Formula	System	Theory	Remark	Result
otherwise H-covered Ge0.875Sn0.125(001)-2×1, strained to the lattice of Ge (−1.9%)	reaction SiH2Cl2(g) → SiH2Cl* + Cl* (dissociative adsorption) at the two atoms of one dimer (bare Ge and bare Ge), 2.56 nm² cell	r2SCAN+rVV10	this method missed its lab check on barriers; one random arrangement of the alloy	energy barrier measured from the adsorbed state 0.47 eV; apparent activation energy (TS relative to the separated reactants) 0.02 eV; barrier for the reverse reaction 1.58 eV; overall kinetic barrier (largest cumulative energy climb between any state and a later one) 0.47 eV
Ge(110), with one F on each top Ge atom	etch step H(g) → H (on its neighbour Ge), with the surface's Ge-Ge parted (the first reaction of H• near the Ge-Ge chain bond of (*Ge)(*GeF)2GeF), 1.36 nm² cell	r2SCAN+rVV10	this method missed its lab check on barriers; another bond may react more easily; no saddle was found; semilocal DFT tends to lower or remove radicals' barriers	activation energy referenced to the starting configuration of the path 0.00 eV
hydroxyl-terminated β-Ga2O3(010), 5.8 terminal OH and 5.8 bridging OH per nm²	reaction OH* + NH3 → NH2* + H2O (surface group's replacement), 1.37 nm² cell	ωB97M-V//r2SCAN+rVV10	not checked against measurements; the barrier may be largely the molecule's release from another site	energy barrier measured from the adsorbed state 1.19 eV; apparent activation energy (TS relative to the separated reactants) 0.05 eV; activation energy of the reverse reaction starting from the adsorbed products 0.28 eV; overall reaction barrier, maximum energy rise from any state to a subsequent state, including product desorption 1.47 eV
α-cristobalite SiO2(101) slab with 4.9 single Si–OH groups per square nanometer of surface	reaction O-H* + SnMe(NMe2)3 → O-SnMe(NMe2)2* + HNMe2 (first ligand exchange), 1.63 nm² cell	RPBE//r2SCAN+rVV10	r2SCAN+rVV10 missed its lab check on barriers; a barrierless path may exist	reaction barrier with respect to the adsorbed initial state 0.27 eV; ΔE‡ relative to separated reactants 0.04 eV; E_a,rev (from adsorbed products) 0.36 eV; effective barrier with desorption included (largest climb from any state to a later one along the reaction path) 0.27 eV
diamond(111), with one H on each top C atom	etch step (*C)3CH + H2O(g) → (*C)2CH(OH) + *CH (H2O breaking the C-C back bond), 0.88 nm² cell	rev-vdW-DF2//r2SCAN+rVV10	r2SCAN+rVV10 missed its lab check on barriers	activation energy E_a with respect to the adsorbed reactant state 6.22 eV; E(TS) − E(separated reactants) 6.12 eV; reverse activation barrier 0.75 eV; E_a,overall (largest value of later-state energy minus earlier-state energy) 6.22 eV
α-AlF3(01-12), 5c site	ligand transfer F* + In(CH3)3 → CH3* + InF(CH3)2, which hands CH3 to a top Al atom (originally bonded to 5 F), 1.92 nm² cell	r2SCAN+rVV10	this method missed its lab check on barriers; a lower path may exist	energy barrier from the adsorbed state 0.47 eV; energy of the transition state relative to the isolated reactants -1.43 eV; E_a,rev (from the adsorbed products) 0.00 eV; overall activation energy with desorption included, taken as the largest climb from any state to a later one 3.41 eV
bare bixbyite-type Y2O3(111)	ligand transfer O* + COF2 → O-COF* + F*, which hands F to a top Y atom (originally bonded to 5 O), 1.94 nm² cell	r2SCAN+rVV10	not checked against measurements; a higher saddle may lie on the way; the saddle covers only a later part of the step	energy barrier from the adsorbed state 0.79 eV; energy of the transition state relative to the isolated reactants -1.51 eV
NH2/NH-terminated β-Si3N4(0001) (6.0 NH2 nm⁻², 6.0 NH nm⁻²)	reaction N-Zr(NEtMe)3* + NH3 → N-Zr(NH2)(NEtMe)2* + HNEtMe (co-reactant's ligand exchange; following N-H* + Zr(NEtMe)4 → N-Zr(NEtMe)3* + HNEtMe; the grafted Zr is bonded to one NH and one NH2 of the surface), 1.50 nm² cell	r2SCAN+rVV10	this method missed its lab check on barriers	energy barrier measured from the adsorbed state 0.93 eV; apparent activation energy (TS relative to the separated reactants) 0.24 eV; activation energy of the reverse reaction starting from the adsorbed products 0.27 eV
otherwise clean GaAs(001) with the α variant of the centred 4×4 reconstruction	reaction C2H5* + H* → C2H6(g) (recombinative desorption) at the two atoms of one dimer (Ga-C2H5 and As-H), the dimer is the middle one of its block, 1.28 nm² cell	rev-vdW-DF2//r2SCAN+rVV10	r2SCAN+rVV10 missed its lab check on barriers; the surface rearranged as it relaxed	forward reaction barrier, E_a,fwd 1.33 eV; activation energy of the reverse reaction starting from the adsorbed products 1.89 eV
m-ZrO2(-111) carrying 2.3 terminal OH/nm², 2.3 bridging OH/nm² and 2.3 H2O/nm²	reaction O-H* + InMe3 → O-InMe2* + CH4 (first ligand exchange), 1.33 nm² cell	rev-vdW-DF2//r2SCAN+rVV10	r2SCAN+rVV10 missed its lab check on barriers; other bonds change too	energy barrier measured from the adsorbed state 0.57 eV; overall reaction barrier, maximum energy rise from any state to a subsequent state, including product desorption 0.57 eV
5-coordinated surface site of ScF3 (100)	ligand transfer F* + SOCl2 → Cl* + SOFCl, which hands Cl to a top Sc atom (originally bonded to 5 F), 1.62 nm² cell	HSE06-D3(BJ)//r2SCAN+rVV10	r2SCAN+rVV10 missed its lab check on barriers; a lower path may exist	energy barrier from the adsorbed state 1.05 eV; energy of the transition state relative to the isolated reactants -0.14 eV; E_a,rev (from the adsorbed products) 0.43 eV; overall activation energy with desorption included, taken as the largest climb from any state to a later one 1.22 eV
hydrogenated amorphous silicon (a-Si:H) containing 10% hydrogen (H12Si108 supercell)	reaction Si-H + NH3 → Si-NH2 + H2 of one molecule with one Si-H bond, mean over 3 typical bonds	r2SCAN+rVV10	barely checked against measurements; a learned potential made the glass; probably about 0.2 eV too low, to judge by coupled cluster on molecules; counts from a state in which the molecule or bond has already parted; at some sites the molecule is no longer intact at the start; at some sites it includes the molecule's move from another atom, where it may react more easily	energy barrier relative to the most stable pre-reaction complex at the bond 0.81 eV
bare anatase TiO2(101)	reaction AlMe2* → AlMe* + Me* (further dissociation; following AlMe3 → AlMe2* + Me*; the grafted Al is bonded to two O of the surface), 1.16 nm² cell	RPBE//r2SCAN+rVV10	not checked against measurements	forward reaction barrier, E_a,fwd 0.83 eV; barrier for the reverse reaction 0.14 eV
amorphous GaF3	ligand transfer F* + Sn(acac)2 → acac* + SnF(acac), which hands acac to a top Ga atom (originally bonded to 5 F), 1.39 nm² cell	RPBE//r2SCAN+rVV10	r2SCAN+rVV10 missed its lab check on barriers; a lower path may exist; one site of one small amorphous model	energy barrier from the adsorbed state 1.16 eV; energy of the transition state relative to the isolated reactants 0.62 eV; E_a,rev (from the adsorbed products) 1.13 eV
(100) face of β-ZrF4	ligand transfer F* + Al(CH3)3 → CH3* + AlF(CH3)2, which hands CH3 to a top Zr atom (originally bonded to 6 F; already with 1 CH3 in place of as many F), 1.54 nm² cell	ωB97M-V//r2SCAN+rVV10	r2SCAN+rVV10 missed its lab check on barriers; a lower path may exist	energy barrier from the adsorbed state 0.51 eV; energy of the transition state relative to the isolated reactants -0.60 eV; E_a,rev (from the adsorbed products) 0.14 eV
a-Na2Si2O5	reaction Na-O + NH3 → Na-NH2 + H-O of one molecule with one Na-O bond, at one 2.24 Å bond picked as typical, with the attacked Na bonded to 5 O, and the leaving O to 1 Si and 3 Na at angles of 86°, 116° and 120° to the bond	r2SCAN on r2SCAN+rVV10 geometries	barely checked against measurements; a learned potential made the glass; other bonds change too; probably about 0.2 eV too low, to judge by coupled cluster on molecules; the search is unsure in glasses with a metal; the attacked bond doesn't fully break; a higher saddle may lie on the way	energy barrier relative to the most stable pre-reaction complex at the bond 1.60 eV
(01-12) facet of InF3	ligand transfer F* + GeCl4 → Cl* + GeFCl3, which hands Cl to a top In atom (originally bonded to 6 F), 1.17 nm² cell	RPBE//r2SCAN+rVV10	r2SCAN+rVV10 missed its lab check on barriers	energy barrier from the adsorbed state -0.12 eV; energy of the transition state relative to the isolated reactants 0.74 eV; E_a,rev (from the adsorbed products) 0.33 eV
Si(100)-(2×1), with one H on each dimer atom	reaction Si-H* + Cu(acac)2 → Si-Cu(acac)* + Hacac (ligand exchange on a hydrogen-ended surface), 1.18 nm² cell	HSE06-D3(BJ)//r2SCAN+rVV10 with a ωB97M-V cluster correction	not checked against measurements; crowded by its periodic images	energy barrier measured from the adsorbed state 1.61 eV; apparent activation energy (TS relative to the separated reactants) 0.80 eV; activation energy of the reverse reaction starting from the adsorbed products 1.10 eV; overall reaction barrier, maximum energy rise from any state to a subsequent state, including product desorption 1.61 eV
amorphous InGaZnO4 surface with 6.9 OH groups per square nanometer	reaction O-H* + W(NtBu)2(NMe2)2 → O-W(NtBu)2(NMe2)* + HNMe2 (first ligand exchange), 1.16 nm² cell	RPBE//r2SCAN+rVV10	r2SCAN+rVV10 missed its lab check on barriers; crowded by its periodic images; one patch of a glass that a learned potential made	reaction barrier with respect to the adsorbed initial state -0.68 eV; ΔE‡ relative to separated reactants 1.02 eV; E_a,rev (from adsorbed products) 0.71 eV
otherwise clean InAs(001)-β2(2×4)	reaction H2(g) + CH3* → H* + CH4(g) (exchange with a surface group; the molecule's H atom bonds to the surface group's C atom, and the rest of the molecule stays on the surface) at a surface In atom at the trench's edge, a neighbouring As bears H, 2.96 nm² cell	rev-vdW-DF2//r2SCAN+rVV10	not checked against measurements	energy barrier measured from the adsorbed state 1.37 eV; apparent activation energy (TS relative to the separated reactants) 1.30 eV; activation energy of the reverse reaction starting from the adsorbed products 1.43 eV; overall reaction barrier, maximum energy rise from any state to a subsequent state, including product desorption 1.37 eV
hydroxylated monoclinic HfO2(-111) with 2.3 terminal and 2.3 bridging OH/nm²	reaction O-AlMe(OiPr)* + H2O → O-Al(OH)(OiPr)* + CH4 (co-reactant's ligand exchange; following O-H* + AlMe2(OiPr) → O-AlMe(OiPr)* + CH4; the grafted Al is bonded to one O and one OH of the surface), 1.31 nm² cell	r2SCAN+rVV10	this method missed its lab check on barriers; a higher saddle may lie on the way; the barrier may be largely the molecule's release from another site	energy barrier measured from the adsorbed state 1.76 eV; apparent activation energy (TS relative to the separated reactants) 0.34 eV; activation energy of the reverse reaction starting from the adsorbed products 2.10 eV
(2×1) phase of H-covered Ge(001)	reaction GaCl3(g) + H* → GaCl2* + HCl(g) (exchange with a surface group; the two bonds swap partners) at a surface Sn atom next to Ge, 2.56 nm² cell	ωB97M-V//r2SCAN+rVV10	not checked against measurements	energy barrier measured from the adsorbed state 1.38 eV; apparent activation energy (TS relative to the separated reactants) 0.49 eV; activation energy of the reverse reaction starting from the adsorbed products 0.88 eV
(2×1)-reconstructed Si0.5Ge0.5(100) surface with each dimer atom terminated by one hydrogen atom	etch step (*Ge)(*Si)(*SiH)GeF + HF(g) → (*Ge)(*SiH)GeF2 + *SiH (HF breaking the Ge-Si back bond), at the Ge that starts bonded to F at 1.77, Si at 2.40, Si at 2.46 and Ge at 2.44 Å, whose 2.40 Å bond breaks, 1.22 nm² cell	rev-vdW-DF2//r2SCAN+rVV10	r2SCAN+rVV10 missed its lab check on barriers; one random arrangement of the alloy	activation energy E_a with respect to the adsorbed reactant state 1.76 eV; E(TS) − E(separated reactants) 1.24 eV; reverse activation barrier 1.33 eV
clean GaP(110)	reaction NH3(g) → NH2* + H* (dissociative adsorption; NH2 goes to the Ga atom and H to the P atom) at two bonded surface atoms (bare Ga and bare P), 1.25 nm² cell	r2SCAN+rVV10	this method missed its lab check on barriers	reaction barrier with respect to the adsorbed initial state 1.98 eV; ΔE‡ relative to separated reactants 0.52 eV; activation energy of the backward reaction 1.03 eV